First-principles data

Cd3ZnSeTe3 (R3m), at 1 GPa by Stillinger-Weber (force field) => volume 30.3 Å³ per atom